First-principles data

1. VNbO₅ (space group C2/c, no. 15), disordered solid solution: r²SCAN volume 11.2 Å³/atom
2. Y₃Ge₄ (space group Cmcm, no. 63), interstitial germanium (Geᵢ) diffusion, path: the easiest: r2SCAN on a learned potential's paths migration barrier 0.36 eV
3. octasulfur monoxide (space group Pca2₁, no. 29), neutral oxygen vacancy defect, O-rich: r2SCAN+rVV10 formation energy 1.44 eV
4. bixbyite In2O3 (space group Ia-3), C on O's site: r²SCAN (remark: at or just beyond a band edge in HSE06) transition level above valence band (+2/-1) 1.87 eV
5. ScF3 (space group Pm-3m), (100) surface, ending in half a plane of F over ScF2, from the bulk band edges: r²SCAN electron affinity 3.99 eV
6. ordered Hg₀.₅Cd₀.₅Te (space group P3m1, no. 156), tellurium self-interstitial: HSE transition level above valence band (+2/+1) 0.14 eV, transition level below conduction band (+2/+1) 0.48 eV, transition level above valence band (+1/0) 0.33 eV, transition level below conduction band (+1/0) 0.28 eV
7. Zn2SiO4 (space group I-42d), Al on Zn's site: r2SCAN with HSE06 band edges transition level above valence band (+1/0) 4.67 eV, transition level below conduction band (+1/0) 0.06 eV
8. SrVO₂(SeO₃)F (space group Pbca, no. 61), nitrogen-for-oxygen substitution, 8c site (0.23, 0.04, 0.06): r2SCAN with HSE06 band edges (remark: further charges may be stable) zero phonon line (electron capture at charge 0) 2.32 eV, relaxation energy (electron capture at charge 0) 1.07 eV, mean phonon energy (electron capture at charge 0) 54 meV, lower bound on the Huang Rhys factor (electron capture at charge 0) 19.7, classical barrier to nonradiative capture (electron capture at charge 0) 0.36 eV, emission peak if radiative (electron capture at charge 0) 1.25 eV
9. ScTiSbO₆(101̄2) surface (space group P3̄1c, no. 163), terminated by 2 O over 2 O and TiSb, from the bulk band edges: r²SCAN electron affinity 4.54 eV
10. cubic aluminum fluoride: r²SCAN energy above hull 10 meV/atom, cohesive energy 5.42 eV/atom, density 3.00 g/cm³; vs experiment: AlF3 (R-3c): cohesive energy = 5.35 eV per atom (heats of formation), density = 3.07 g/cm³ (288 to 298 K)
11. gadolinium cuprate (space group I4/mmm, no. 139), neutral gadolinium vacancy defect, Gd-rich: r²SCAN unrelaxed formation energy 14.33 eV, change of net moment 6 μB
12. omega-zirconium(0001) surface, terminated by Zr over 2 Zr: r²SCAN work function 3.17 eV; vs experiment: Zr (P63/mmc): work function = 4 eV (approximate mid-value of reported values)
13. TbRh2B2C (space group I4/mmm), (101) surface, ending in half a plane of Tb over Rh: r²SCAN work function 3.22 eV
14. GeₓPb₁₋ₓTe (x = 0.743) (space group R3m, no. 160), disordered solid solution: HSE calculated least direct gap 1.16 eV, calculated gap bowing -0.31 eV
15. TiₓZr₁₋ₓS₂ (x = 0.641) (space group P3̄m1, no. 164), disordered solid solution: r2SCAN+rVV10 volume 20.6 Å³/atom
16. NdMoO₄Br (space group P1̄, no. 2), oxygen vacancy defect, 2i site at (0.18, 0.51, 0.46): r2SCAN with HSE06 band edges unpaired electrons (charge +2) 0.00, unpaired electrons (charge +1) 1, unpaired electrons (charge 0) 0.00